Pb3SSeTe in C2/m, #12, S-site F (FS), 1/6 substitution; r2SCAN meta-GGA (remark: doubtful); substitution energy E_sub -1.6 eV
rock salt zirconium nitride in Fm-3m, #225, Zr-site vanadium, with 6.25% vanadium; r2SCAN meta-GGA; unit-cell parameter a 4.566 Å; doped-site bond distance d_avg, averaged over the 6 nearest neighbours 2.265 Å; lattice volume change on a per-atom basis -1.452 %